First-principles data

According to r²SCAN, a (102̄) slab of ZrTl₂Se₃ [P2₁/m] has a surface energy σ of 0.15 J m⁻².
According to r²SCAN, the (201) surface of CaIn4Se7 [C2] (remark: may be polar) has a surface energy σ of 0.48 J m⁻².
At the r²SCAN level, the (211) surface of Ba2HfTiO6 [Fm-3m] shows a surface energy σ of 1.26 J m⁻².
At the r²SCAN level, a (110) slab of Pd₄YCa₃ [Im3̄m] shows a surface energy σ of 0.84 J m⁻².
According to r²SCAN, a (100) slab of ScNi₂B₂C (scandium nickel borocarbide) [P4/mmm] (no spin) (remark: perhaps lowered by a distortion) has a surface energy σ of 0.72 J m⁻².
At the r²SCAN level, the (11-20) surface of MgSi10C10 [R3m] shows a surface energy σ of 3.02 J m⁻².
According to r2SCAN+rVV10, a (0001) slab of W₂AsTe₄ [P3̄m1] has a surface energy σ of 0.18 J m⁻².
At the r²SCAN level, a (121) slab of BiLuS₃ [Pnma] shows a surface energy σ of 0.63 J m⁻².
According to r²SCAN, a (100) slab of body-centered tetragonal niobium dioxide [I4₁/a] has a surface energy σ of 1.03 J m⁻².
According to r²SCAN, the (100) surface of ZnGaGeN3 [P21] has a surface energy σ of 1.83 J m⁻².
At the r²SCAN level, a (010) slab of ZnCdO₂ [Pmc2₁] shows a surface energy σ of 0.91 J m⁻².
According to r²SCAN, a (104) slab of NiCaC [P4₂/mmc] has a surface energy σ of 1.39 J m⁻².
At the r²SCAN level, a (011̄5) slab of DyGaO₃ (dysprosium orthogallate) [R3m] shows a surface energy σ of 0.97 J m⁻².
According to r²SCAN, a (110) slab of Re₂W₂Ca₄Sr₇O₂₄ [I4₁/a] (remark: may be polar) has a surface energy σ of 1.04 J m⁻².
According to r²SCAN, a (100) slab of GeSiB₇As₇ [Pmm2] has a surface energy σ of 1.44 J m⁻².
According to r²SCAN, a (111) slab of L21 MnFe₂Si has a surface energy σ of 2.40 J m⁻².